Calculated properties

n = 3 Ruddlesden–Popper Sr$_{4}$Ti$_{3}$O$_{10}$ / DFT-r2SCAN / lattice thermal conductivity along a at 300 K by the Boltzmann equation in r2SCAN 4.89 W/(m K) / lattice thermal conductivity along b at 300 K by the Boltzmann equation in r2SCAN 4.89 W/(m K) / lattice thermal conductivity along c at 300 K by the Boltzmann equation in r2SCAN 2.21 W/(m K) / free path beyond which half of the heat is carried at 300 K by the Boltzmann equation in r2SCAN 2.0 nm / mean lattice thermal conductivity with one isotope of each element at 300 K by the Boltzmann equation in r2SCAN 4.01 W/(m K) / share of the heat-carrying phonons' scattering that is by four-phonon collisions at 300 K by the Boltzmann equation in r2SCAN 16.9 %
ZnBeSi2N4 [I-4] / DFT-r2SCAN / lattice thermal conductivity along a at 300 K by the Boltzmann equation in r2SCAN 48.90 W/(m K) / lattice thermal conductivity along b at 300 K by the Boltzmann equation in r2SCAN 48.90 W/(m K) / lattice thermal conductivity along c at 300 K by the Boltzmann equation in r2SCAN 61.21 W/(m K) / free path beyond which half of the heat is carried at 300 K by the Boltzmann equation in r2SCAN 235.6 nm / mean lattice thermal conductivity with one isotope of each element at 300 K by the Boltzmann equation in r2SCAN 58.30 W/(m K) / share of the heat-carrying phonons' scattering that is by four-phonon collisions at 300 K by the Boltzmann equation in r2SCAN 2.3 %
Cu2GaBSe4 [I-4] / DFT-r2SCAN / lattice thermal conductivity along a at 300 K by the Boltzmann equation in r2SCAN 5.19 W/(m K) / lattice thermal conductivity along b at 300 K by the Boltzmann equation in r2SCAN 5.19 W/(m K) / lattice thermal conductivity along c at 300 K by the Boltzmann equation in r2SCAN 5.70 W/(m K) / free path beyond which half of the heat is carried at 300 K by the Boltzmann equation in r2SCAN 115.4 nm / mean lattice thermal conductivity with one isotope of each element at 300 K by the Boltzmann equation in r2SCAN 5.46 W/(m K) / share of the heat-carrying phonons' scattering that is by four-phonon collisions at 300 K by the Boltzmann equation in r2SCAN 8.5 %
Y$_{2}$ScN$_{3}$ [P$\bar{3}$m1, trigonal] / r2SCAN+rVV10 / lattice thermal conductivity along a at 300 K by the Boltzmann equation in r2SCAN 13.63 W/(m K) / lattice thermal conductivity along b at 300 K by the Boltzmann equation in r2SCAN 13.63 W/(m K) / lattice thermal conductivity along c at 300 K by the Boltzmann equation in r2SCAN 12.79 W/(m K) / free path beyond which half of the heat is carried at 300 K by the Boltzmann equation in r2SCAN 23.8 nm / mean lattice thermal conductivity with one isotope of each element at 300 K by the Boltzmann equation in r2SCAN 13.36 W/(m K) / share of the heat-carrying phonons' scattering that is by four-phonon collisions at 300 K by the Boltzmann equation in r2SCAN 8.0 %
defect chalcopyrite CdAl$_{2}$Te$_{4}$ [I$\bar{4}$, tetragonal] / r2SCAN+rVV10 / lattice thermal conductivity along a at 300 K by the Boltzmann equation in r2SCAN 3.51 W/(m K) / lattice thermal conductivity along b at 300 K by the Boltzmann equation in r2SCAN 3.51 W/(m K) / lattice thermal conductivity along c at 300 K by the Boltzmann equation in r2SCAN 3.79 W/(m K) / free path beyond which half of the heat is carried at 300 K by the Boltzmann equation in r2SCAN 81.2 nm / mean lattice thermal conductivity with one isotope of each element at 300 K by the Boltzmann equation in r2SCAN 3.66 W/(m K) / share of the heat-carrying phonons' scattering that is by four-phonon collisions at 300 K by the Boltzmann equation in r2SCAN 10.0 %
BaMg2S3 [Immm] / DFT-r2SCAN / lattice thermal conductivity along a at 300 K by the Boltzmann equation in r2SCAN 3.19 W/(m K) / lattice thermal conductivity along b at 300 K by the Boltzmann equation in r2SCAN 4.27 W/(m K) / lattice thermal conductivity along c at 300 K by the Boltzmann equation in r2SCAN 2.71 W/(m K) / free path beyond which half of the heat is carried at 300 K by the Boltzmann equation in r2SCAN 7.7 nm / mean lattice thermal conductivity with one isotope of each element at 300 K by the Boltzmann equation in r2SCAN 3.44 W/(m K) / share of the heat-carrying phonons' scattering that is by four-phonon collisions at 300 K by the Boltzmann equation in r2SCAN 9.7 %
BaMg2P2 [P-3m1] / r2SCAN+rVV10 / lattice thermal conductivity along a at 300 K by the Boltzmann equation in r2SCAN 7.45 W/(m K) / lattice thermal conductivity along b at 300 K by the Boltzmann equation in r2SCAN 7.45 W/(m K) / lattice thermal conductivity along c at 300 K by the Boltzmann equation in r2SCAN 5.65 W/(m K) / free path beyond which half of the heat is carried at 300 K by the Boltzmann equation in r2SCAN 54.1 nm / mean lattice thermal conductivity with one isotope of each element at 300 K by the Boltzmann equation in r2SCAN 6.96 W/(m K) / share of the heat-carrying phonons' scattering that is by four-phonon collisions at 300 K by the Boltzmann equation in r2SCAN 4.0 %
NiPtF$_{6}$ [R$\bar{3}$, rhombohedral] / DFT-r2SCAN (remark: without scattering by spins) / lattice thermal conductivity along a at 300 K by the Boltzmann equation in r2SCAN 10.59 W/(m K) / lattice thermal conductivity along b at 300 K by the Boltzmann equation in r2SCAN 10.59 W/(m K) / lattice thermal conductivity along c at 300 K by the Boltzmann equation in r2SCAN 15.48 W/(m K) / mean lattice thermal conductivity with one isotope of each element at 300 K by the Boltzmann equation in r2SCAN 12.27 W/(m K) / lattice thermal conductivity in its best direction at 300 K by the Boltzmann equation in r2SCAN 15.48 W/(m K)
spinel MgIn$_{2}$O$_{4}$ / DFT-r2SCAN / lattice thermal conductivity along a at 300 K by the Boltzmann equation in r2SCAN 24.61 W/(m K) / lattice thermal conductivity along b at 300 K by the Boltzmann equation in r2SCAN 24.61 W/(m K) / lattice thermal conductivity along c at 300 K by the Boltzmann equation in r2SCAN 24.61 W/(m K) / free path beyond which half of the heat is carried at 300 K by the Boltzmann equation in r2SCAN 245.5 nm / mean lattice thermal conductivity with one isotope of each element at 300 K by the Boltzmann equation in r2SCAN 24.70 W/(m K) / share of the heat-carrying phonons' scattering that is by four-phonon collisions at 300 K by the Boltzmann equation in r2SCAN 5.0 %
alpha-B2O3 [P3121] / DFT-r2SCAN / lattice thermal conductivity along a at 300 K by the Boltzmann equation in r2SCAN 10.91 W/(m K) / lattice thermal conductivity along b at 300 K by the Boltzmann equation in r2SCAN 10.91 W/(m K) / lattice thermal conductivity along c at 300 K by the Boltzmann equation in r2SCAN 4.97 W/(m K) / free path beyond which half of the heat is carried at 300 K by the Boltzmann equation in r2SCAN 13.9 nm / mean lattice thermal conductivity with one isotope of each element at 300 K by the Boltzmann equation in r2SCAN 9.25 W/(m K) / share of the heat-carrying phonons' scattering that is by four-phonon collisions at 300 K by the Boltzmann equation in r2SCAN 13.0 %; vs experiment: B2O3 (amorphous): thermal conductivity = 0.58 W/(m K) (300 K)
Y$_{2}$SO$_{6}$ [P2$_{1}$2$_{1}$2$_{1}$, orthorhombic] / DFT-r2SCAN / lattice thermal conductivity along a at 300 K by the Boltzmann equation in r2SCAN 4.19 W/(m K) / lattice thermal conductivity along b at 300 K by the Boltzmann equation in r2SCAN 4.84 W/(m K) / lattice thermal conductivity along c at 300 K by the Boltzmann equation in r2SCAN 4.74 W/(m K) / free path beyond which half of the heat is carried at 300 K by the Boltzmann equation in r2SCAN 44.2 nm / mean lattice thermal conductivity with one isotope of each element at 300 K by the Boltzmann equation in r2SCAN 4.60 W/(m K) / share of the heat-carrying phonons' scattering that is by four-phonon collisions at 300 K by the Boltzmann equation in r2SCAN 3.0 %
CaCu$_{2}$S$_{2}$ [P$\bar{3}$m1, trigonal] / r2SCAN+rVV10 / lattice thermal conductivity along a at 300 K by the Boltzmann equation in r2SCAN 1.90 W/(m K) / lattice thermal conductivity along b at 300 K by the Boltzmann equation in r2SCAN 1.90 W/(m K) / lattice thermal conductivity along c at 300 K by the Boltzmann equation in r2SCAN 1.44 W/(m K) / free path beyond which half of the heat is carried at 300 K by the Boltzmann equation in r2SCAN 24.1 nm / mean lattice thermal conductivity with one isotope of each element at 300 K by the Boltzmann equation in r2SCAN 1.75 W/(m K) / share of the heat-carrying phonons' scattering that is by four-phonon collisions at 300 K by the Boltzmann equation in r2SCAN 29.2 %
CuIn$_{5}$Se$_{8}$ [P$\bar{4}$2m, tetragonal] / DFT-r2SCAN / lattice thermal conductivity along a at 300 K by the Boltzmann equation in r2SCAN 3.73 W/(m K) / lattice thermal conductivity along b at 300 K by the Boltzmann equation in r2SCAN 3.73 W/(m K) / lattice thermal conductivity along c at 300 K by the Boltzmann equation in r2SCAN 3.25 W/(m K) / free path beyond which half of the heat is carried at 300 K by the Boltzmann equation in r2SCAN 72.2 nm / mean lattice thermal conductivity with one isotope of each element at 300 K by the Boltzmann equation in r2SCAN 3.61 W/(m K) / share of the heat-carrying phonons' scattering that is by four-phonon collisions at 300 K by the Boltzmann equation in r2SCAN 16.0 %
MgMn$_{2}$As$_{2}$ [P$\bar{3}$m1, trigonal] / DFT-r2SCAN (remark: without scattering by spins) / lattice thermal conductivity along a at 300 K by the Boltzmann equation in r2SCAN 2.34 W/(m K) / lattice thermal conductivity along b at 300 K by the Boltzmann equation in r2SCAN 2.34 W/(m K) / lattice thermal conductivity along c at 300 K by the Boltzmann equation in r2SCAN 1.94 W/(m K) / mean lattice thermal conductivity with one isotope of each element at 300 K by the Boltzmann equation in r2SCAN 2.21 W/(m K) / lattice thermal conductivity in its best direction at 300 K by the Boltzmann equation in r2SCAN 2.34 W/(m K)
Mg4ZnSe5 [R3m] / r2SCAN+rVV10 / lattice thermal conductivity along a at 300 K by the Boltzmann equation in r2SCAN 15.03 W/(m K) / lattice thermal conductivity along b at 300 K by the Boltzmann equation in r2SCAN 15.03 W/(m K) / lattice thermal conductivity along c at 300 K by the Boltzmann equation in r2SCAN 10.80 W/(m K) / free path beyond which half of the heat is carried at 300 K by the Boltzmann equation in r2SCAN 69.7 nm / mean lattice thermal conductivity with one isotope of each element at 300 K by the Boltzmann equation in r2SCAN 14.57 W/(m K) / share of the heat-carrying phonons' scattering that is by four-phonon collisions at 300 K by the Boltzmann equation in r2SCAN 16.0 %
CuGeF$_{6}$ [P$\bar{1}$, triclinic] / DFT-r2SCAN (remark: without scattering by spins) / lattice thermal conductivity along a at 300 K by the Boltzmann equation in r2SCAN 5.30 W/(m K) / lattice thermal conductivity along b at 300 K by the Boltzmann equation in r2SCAN 4.20 W/(m K) / lattice thermal conductivity along c at 300 K by the Boltzmann equation in r2SCAN 4.99 W/(m K) / mean lattice thermal conductivity with one isotope of each element at 300 K by the Boltzmann equation in r2SCAN 5.15 W/(m K) / lattice thermal conductivity in its best direction at 300 K by the Boltzmann equation in r2SCAN 6.80 W/(m K)